DFT results

DFT-PBE predicts that an ultrathin sheet of MoReS4 has a work function Φ of 4.47 eV.